formula, space group, case, functional, remark, result
intermetallic LuPdSn, P-62m, DFT-r2SCAN optimised crystal structure, HSE06 + Boltzmann transport with a constant mean free path, not checked against measurements, "transverse orbital magnetoresistance Δρ/ρ (averaged over three axes, with field times mean free path at 100 T nm) 1.3 %; transverse orbital magnetoresistance Δρ/ρ (averaged over three axes, with field times mean free path at 1000 T nm) 35 %; longitudinal orbital magnetoresistance Δρ/ρ (averaged over three axes, with field times mean free path at 100 T nm) 0.65 %; longitudinal orbital magnetoresistance Δρ/ρ (averaged over three axes, with field times mean free path at 1000 T nm) 15 %"
amorphous carbon-doped silicon oxide (SiCOH) with a methyl/Si molar ratio of two thirds (represented by Si27C18O45H54), -, "reaction Si-CH3 + H2O → Si-OH + CH4 of one molecule with one Si-CH3 bond, lowest-lying among such bonds considered", rev-vdW-DF2 on r²SCAN+rVV10 geometries, the same calculation in r2SCAN+rVV10 missed its lab check on reaction energies; the glass is a bond-switching model, "reaction energy (from the free gas and the empty glass, with the by-product removed to the gas, negative if favourable) -1.24 eV"
"NiAl (110) surface, bare before adsorption, with 4.3 × 10¹⁴ F atoms/cm² adsorbed", -, "reaction 1/2 F2(g) → F(surface), 0.92 nm^2 surface supercell", RPBE//r²SCAN+rVV10, "r2SCAN+rVV10 missed its lab check; a rebuilt layer, which a real surface needn't reach", mean reaction energy (from zero up to this coverage) -3.59 eV; mean reaction energy (from 1.1 per nm² up to this coverage) -3.65 eV
bare TiN(100), -, "reaction MoCp2H2 → MoH2(C5H5)* + C5H5* (MoCp2H2 = bis(cyclopentadienyl)dihydridomolybdenum) at a full inhibitor layer of acetic acid (bound by AcOH → C2H3O2* + ½ H2; 5.6 per nm²), 1.78 nm² cell, gas at 10 Pa", transition-state theory on optB88-vdW//r²SCAN+rVV10, "not checked against measurements; from a constrained structure, not a true saddle; with estimated vibrations", log10 of the rate constant of the reaction from the adsorbed state in s⁻¹ (250 °C) -32.4
amorphous InGaZnO4, -, "14 O atoms (those within 4 Å of the defect) at an O vacancy holding one H (charge +1; as H on metal; the missing O was bonded to 1 In and 2 Ga; nearest metals Ga at 1.9 Å, Ga at 2.1 Å, In at 2.3 Å, Zn at 2.8 Å and Zn at 3.1 Å)", r2SCAN, "not checked against measurements; a learned potential made the glass; includes a lasting rearrangement of the glass; without the cell's charged background, about 0.2 eV higher per unit of positive charge", mean initial-state O 1s binding-energy shift (relative to the same atoms without the defect) 0.06 eV
Ge vacancy close to the interface of a Si0.75Ge0.25 epilayer pseudomorphically strained to Si(001), -, "depth 0.7 Å in Si0.75Ge0.25 from interface 1, 4 Si nearest neighbours", HISS, one site in one model; shallow levels aren't counted; the defect moves or rebonds away from this site; a nearby site is lower; a lower state of another sort isn't counted, stable charge with the Fermi level at the VBM of Si0.75Ge0.25 1 e; stable charge with the Fermi level at the CBM of Si0.75Ge0.25 -2 e
amorphous SiO2 with 4.1 OH per nm², -, "reaction O-SiH(NMe2)2* + H2O → O-SiH(NMe2)(OH)* + HNMe2 (co-reactant's ligand exchange; following O-H* + SiH(NMe2)3 → O-SiH(NMe2)2* + HNMe2; the grafted Si is bonded to one O of the surface), 1.45 nm² cell", HSE06-D3(BJ)//r²SCAN+rVV10, r2SCAN+rVV10 missed its lab check on barriers; a higher saddle may lie on the way; one patch of a glass that a learned potential made; the by-product is still bonded, reverse barrier (from the adsorbed products) 0.46 eV
polar orthorhombic (Pca21) ZrO2 with Ni on 9.38% of the cation sites and compensating vacancies on 4.69% of the O sites, -, "fully relaxed, single Zr29Ni3O61 SQS", r2SCAN, not checked against measurements, mean optical permittivity 4.97
the Ni vacancy on Ni/Si-terminated fluorite NiSi2(110), -, ideal cut, r2SCAN, this method missed its lab check on pure metals' adatoms; its lowest form is Si vacancy plus Si on Ni's site; a lower path may exist; this ideal face wouldn't be stable in equilibrium, migration barrier (along [-110]) 1.47 eV; saddle-point energy relative to the unreconstructed defect (along [-110]) 1.30 eV
intermetallic Mg3TiNi2, Fd-3m, DFT-r2SCAN optimised crystal structure, LAK, -, mean Fermi velocity 3.43 ×10⁵ m/s
rocksalt niobium monocarbide, -, DFT-r2SCAN optimised crystal structure, HSE06, -, product ρλ of resistivity and mean free path (constant mean free path) 7.18 ×10⁻¹⁶ Ω m²
4H-silicon carbide, -, "Fe_C center, 4H, Fe_C(k), q = +2, 2 unpaired spins, relaxed off-center, no phonon–carrier scattering, orientational average", r²SCAN + T-matrix and Boltzmann transport, this method missed its lab check on dopants that give free carriers; the defect's scattering is probably a little low; leaves out scattering by the defect's spin or reorientation; may not be converged in the phonon mesh, lattice thermal conductivity at 300 K (1e17 defects/cm³) 425 W/(m K); lattice thermal conductivity at 300 K (1e18 defects/cm³) 401 W/(m K); lattice thermal conductivity at 300 K (1e19 defects/cm³) 303 W/(m K); lattice thermal conductivity at 300 K (1e20 defects/cm³) 158 W/(m K)
the gas-phase protolysis NbF5 + CH3OH → Nb(CH3O)F4 + HF, -, -, ωB97M-V//ωB97X-D3(BJ), this method missed its lab check on transition metals' reaction enthalpies, reaction enthalpy at 298 K 3.7 kJ/mol; Gibbs energy of reaction at 100 °C and 1 bar 5.6 kJ/mol; Gibbs energy of reaction at 200 °C and 1 bar 6.5 kJ/mol; Gibbs energy of reaction at 300 °C and 1 bar 7.3 kJ/mol; Gibbs energy of reaction at 400 °C and 1 bar 8.1 kJ/mol
zincblende Ge0.5Si0.5, -, "Pd_Ge center, ordered model, charge q = 0", r2SCAN, "rough, as its electronic state depends on the k-points", distance from Pd to Si (the nearest Si) 2.32 Å; distance from Pd to Si (the 2nd nearest Si) 2.34 Å; distance from Pd to Si (the 3rd to 4th nearest Si) 2.35 Å
silicon (Si), Fd-3m, "aluminum impurity on a silicon site at a pure-edge Lomer dislocation, Burgers vector 1/2⟨110⟩, line along ⟨110⟩, glide plane (001), core structure: 5/7 ring, one defect per 15.4 Å of line", r2SCAN, the crystal between the cell's cores is strongly sheared, "distance from Al to its nearest atom (in the bulk, charge -1) 2.41 Å; Löwdin charge of Al (in the bulk, charge -1) 0.04 e"
SiBr2Cl adsorbed on the Si-terminated Mo3Si(110) surface, -, -, rev-vdW-DF2, -, net Bader charge on the adsorbate -0.45 e; work function change on adsorption (one adsorbate per 1.35 nm²) 0.27 eV; highest harmonic wavenumber of the adsorbate 508 cm-1
gas-phase ion-pair formation e⁻ + SiMe3(CF3) → SiMe2(CF3)⁺ + CH3⁻ + e⁻, -, -, B2GP-PLYP-D3(BJ)//ωB97X-D3(BJ), not checked against measurements, thermochemical threshold energy at 0 K 11.21 eV
the aqueous equilibrium [Zn(H2O)6]²⁺ + C2H2O2S²⁻ ⇌ [Zn(C2H2O2S)(H2O)4] + 2 H2O, -, "ligand, in any protonation state: thioglycolate", DLPNO-CCSD(T)/CBS//B3LYP-D4 plus ωB97M-V/SMD solvation with no outer waters, the same calculation in ωB97M-V/SMD missed its lab check; the method's mean absolute error on like measurements is 9.5 log units, log10 of the binding constant at 25 °C 23.7
P21/c HfO2, -, "in-plane lattice fixed to the polar phase's (001) plane at -3% biaxial strain, most stable orientation of this phase", LDA, not checked against measurements, shortest edge of the pseudocubic cell 4.828 Å; middle edge of the pseudocubic cell 5.027 Å; longest edge of the pseudocubic cell 5.338 Å
the gas-phase reaction [B(NHtBu)3]2 → 2 B(NHtBu)3, -, -, ωB97M(2)//PBE0-D3(BJ), "not checked against measurements; a species has a lower, rearranged form; the dimer is a loose pair", dissociation enthalpy at 298 K 27.6 kJ/mol
the fifth transition state in the aqueous cleavage of the Si-O bond of SiF3-OSi(OH)3 (a cluster model of SiO2) by H3PO4, -, "3 further explicit waters, etchant at 1 mol/L, associative path; at this point: Si-O breaks", B3LYP-D4/C-PCM, -, Si-O distance (bond to the leaving group) 2.706 Å; magnitude of the imaginary frequency 45 cm-1
wurtzite AlN with Zn on 4.17% of the cation sites and O on 4.17% of the anion sites, -, "fully relaxed, single Al46Zn2N46O2 SQS", r²SCAN+rVV10, this method missed its lab check, electromechanical coupling kt² 6.7 %
gas-phase reaction HfCl4(thf) → HfCl4 + THF, -, thf: tetrahydrofuran, a collision-limit estimate on CCSD(T)//PBE0-D3(BJ), not checked against measurements, log10 of an upper bound on the high-pressure rate constant in s⁻¹ (200 °C) 7.6; log10 of an upper bound on the high-pressure rate constant in s⁻¹ (300 °C) 9.4; log10 of an upper bound on the high-pressure rate constant in s⁻¹ (400 °C) 10.7
amorphous phase of In-Ga-Zn-O with 2:1:3 cation stoichiometry, -, "Zn atom (bonded to 4 O; 2.53 Å from the defect) at interstitial H (charge -1; as a hydroxyl; nearest metals Ga at 2.4 Å, Zn at 2.5 Å, Zn at 2.5 Å, In at 2.5 Å and Zn at 2.6 Å)", LAK on r²SCAN geometries, "such values missed their lab check; a learned potential made the glass; it may ionize in a larger cell; metals trap two of the electrons, and in HSE06 such forms are almost never as stable as charge +1; includes a lasting rearrangement of the glass", quadrupole coupling C_Q of ⁶⁷Zn 28.4 MHz